First-principles data

When Al2CO (space group R-3m) is calculated with MACE-MPA-0 (machine-learned potential), the isotropic shear modulus μ (Hill approximation) is 82.84 GPa, the polycrystalline Young's modulus (Hill) is 215.8 GPa, the elastic modulus C11 is 309.5 GPa, the elastic modulus C12 is 162.0 GPa, the elastic modulus C13 is 84.05 GPa and the elastic modulus C33 is 363.1 GPa. We ran MACE-MPA-0 (machine-learned potential) on Pt5Cu (space group P-62m) and found that its formation energy is 0.00 eV atom⁻¹. We ran MGGAC on Rb3KSr2Pb2 (space group Pm) and found that its mean density of states in a window of roughly ±0.2 eV centred on EF is 0.413 states/eV per atom. We ran DFT-PBEsol on cubic K2SnCl6 (space group Fm-3m) and found that its VRH Poisson's ratio is 0.284, its longitudinal wave velocity of the polycrystalline aggregate is 3.040 km s⁻¹, its vt (polycrystal) is 1.670 km s⁻¹ and its ΘD (elastic) is 184.5 K. When CdBi2S4 (space group C2/m) is calculated with MACE-MPA-0 (machine-learned potential) (remark: without LO-TO splitting), the highest Γ-point phonon frequency is 307 1/cm. When Al2PAs (space group P4/mmm) is calculated with GFN1-xTB (tight binding), the elastic modulus C44 is 23.72 GPa, the VRH Poisson's ratio is 0.315, the longitudinal wave velocity of the polycrystalline aggregate is 5.925 km s⁻¹, the vt (polycrystal) is 3.077 km s⁻¹ and the ΘD (elastic) is 400.8 K. When CrNi2Al (space group Pm-3m) is calculated with SevenNet-0 (machine-learned potential) (remark: not the ground state), the average volume per atom is 11.9 Å³/atom. We ran DFT-HSE06 on Fe3Pd8 (space group C2/m) and found that its computed electronic band gap is 0.00 eV. When Eu2CuAu3Ge4 (space group C222) is calculated with BEEF-vdW (remark: doubtful: it includes the strain energy of another functional's geometry), the formation energy is -0.40 eV atom⁻¹. We ran DFT-PBEsol on Ca2ZnSO6 (space group R-3) and found that its computed direct band gap is 2.224 eV. We ran DFT-PBEsol on RhPd3Cu4 (space group I4/mmm) and found that its average volume per atom is 12.9 Å³/atom. We ran OFR2 on Pd5Li2Sb (space group I4/mmm) (remark: doubtful: it includes the strain energy of another functional's geometry) and found that its formation energy is -0.36 eV atom⁻¹.